Computed values

crystal  system  method  remark  ligand uptake energy (negative = exothermic) [eV]
bare monoclinic ZrO2(-111)  reaction Zr(SCH3)3* + CH3SH(g) → Zr(SCH3)4* + H* (on O) at a top Zr atom (originally bonded to 6 O), 1.33 nm² cell  rev-vdW-DF2//r2SCAN+rVV10  not checked against measurements; a state may be metastable  -0.85
β-phase ZrF₄(100) with a single added ZrF₄ unit  reaction Zr(OCH3)3* + F* + Si(CH3)3(OCH3)(g) → Zr(OCH3)4* + SiF(CH3)3(g) at the added Zr atom (originally bonded to 6 F), 1.54 nm² surface cell  RPBE//r2SCAN+rVV10  not checked against measurements  -0.13
CuCl₂(001) slab  reaction Cu(Me2amd)* + Cl* + H(Me2amd)(g) → Cu(Me2amd)2* + HCl(g) (Me2amd = N,N'-dimethylacetamidinate) at a top Cu atom (originally bonded to 4 Cl), 1.67 nm² surface cell  r2SCAN+rVV10  not checked against measurements; a ligand is more a radical than an anion; a lower magnetic state may exist; a state is an ion pair, not a neutral adsorbed molecule; a state may be metastable; an electron also moves, which the equation doesn't show; its electronic state is in doubt  0.39
anatase TiO₂(101) fluorinated to 10.3 F per nm²  reaction TiI* + F* + SiI4(g) → TiI2* + SiFI3(g) at a top Ti atom (originally bonded to 4 O and 2 F), 1.16 nm² surface cell  HSE06-D3(BJ)//r2SCAN+rVV10  not checked against measurements; a state may be metastable  -0.04
pristine amorphous Al₂O₃ surface  reaction AlCl3* + CO(g) → AlCl3(CO)* at a top Al atom (originally bonded to 3 O), 1.11 nm² surface cell  r2SCAN+rVV10  not checked against measurements; a state may be metastable; one patch of a glass that a learned potential made  -0.19
clean Y₂O₃(111) surface of the bixbyite phase  reaction Y* + CH3COOH(g) → Y(CH3COO)* + H* (on O) at a top Y atom (originally bonded to 5 O), 1.94 nm² surface cell  HSE06-D3(BJ)//r2SCAN+rVV10  not checked against measurements; a state may be metastable  -2.76
sixfold-coordinated site on the α-AlF₃ (011̄2) surface  reaction Al(PMe3)* + PMe3(g) → Al(PMe3)2* at a top Al atom (originally bonded to 6 F), 1.92 nm² surface cell  rev-vdW-DF2//r2SCAN+rVV10  not checked against measurements; a state may be metastable  0.64
CaF₂(111) slab  reaction Ca* + F* + C2H6(g) → Ca(C2H5)* + HF(g) at a top Ca atom (originally bonded to 7 F), 1.52 nm² surface cell  rev-vdW-DF2//r2SCAN+rVV10  not checked against measurements  3.30
GaF3(01-12) at its fivefold site  reaction Ga(NH2)* + F* + NH3(g) → Ga(NH2)2* + HF(g) at a top Ga atom (originally bonded to 5 F), 2.01 nm² cell  HSE06-D3(BJ)//r2SCAN+rVV10  not checked against measurements; a state may be metastable  0.10
sixfold-coordinated site on ScF₃(100)  reaction Sc(OCH3)* + F* + Si(CH3)3(OCH3)(g) → Sc(OCH3)2* + SiF(CH3)3(g) at a top Sc atom (originally bonded to 6 F), 1.62 nm² surface cell  HSE06-D3(BJ)//r2SCAN+rVV10  not checked against measurements  -0.04
β-phase ZrF₄(100) with a single added ZrF₄ unit  reaction Zr(CF3COO)* + F* + CF3COOH(g) → Zr(CF3COO)2* + HF(g) at the added Zr atom (originally bonded to 6 F), 1.54 nm² surface cell  ωB97M-V//r2SCAN+rVV10  not checked against measurements  -0.64
amorphous SiO2 with 1.4 free OH per nm²  reaction Si(acac)2* + Hacac(g) → Si(acac)3* + H* (on O) at a top Si atom (originally bonded to 4 O), 1.45 nm² cell  HSE06-D3(BJ)//r2SCAN+rVV10  not checked against measurements; a state may be metastable; another Si also takes a fifth neighbour, which the equation doesn't show; crowded by its periodic images; one patch of a glass that a learned potential made; the site is in a strained three-membered ring; the surface is metastable, as it has a lower form  -0.46